First-principles data

[LDA] CuInS2 (P63/mmc, no. 194), (11-20) face, 5.9 Å film (remark: doubtful: it includes the strain energy of another functional's geometry): surface energy = 0.54 J m-2
[PW91] TiMo3N2 (Imm2, no. 44) (remark: doubtful: it includes the strain energy of another functional's geometry): E_f = -0.74 eV atom⁻¹
[PET-MAD-S 1.6 (machine-learned potential)] NaAgSc2Te3Se (P4/mmm, no. 123): K0 = 62 GPa
[optB86b-vdW] TiMoGe2Si2 (C2, no. 5), (100) face, 8.4 Å film (remark: doubtful: it includes the strain energy of another functional's geometry): surface energy = 1.75 J m-2